Calculated properties

TiNb2Mo3 (Cmm2), (010) surface, 9.0 Å film / PBEsol / vacuum work function 4.61 eV
HfCoAl2(001) surface (#63), 6.6 Å film / LDA / vacuum work function 4.07 eV
YPdZn(10-10) surface (#189), 6.2 Å film / r²SCAN / vacuum work function 3.21 eV
AgCu5(110) surface (#123), 3.7 Å film / BEEF-vdW / vacuum work function 4.80 eV